Compound	Symmetry	Theory	Rigidity modulus [GPa]	Tensile modulus [GPa]
tetragonal TlNd4Te3	I4/mmm, No. 139	r2SCAN+rVV10	33	83
YInS3	P21/m	r2SCAN	16	42
stannite Cu2MnGeTe4	-	r2SCAN	22	57
Y2PdZn	Amm2	r2SCAN	16	45
K2PtAs2	Cmcm	r2SCAN	12	31
cubic HoPd3S4	Pm-3n, No. 223	r2SCAN	28	79
orthorhombic Sc2NiSi	Amm2, No. 38	r2SCAN+rVV10	53	135
tetragonal Cu4MnSe4	I-42m, No. 121	r2SCAN+rVV10	26	70